- Zr12Ir2TeSe3 (#174): PET-OMat-S (machine-learned potential) ΔHf -0.75 eV atom⁻¹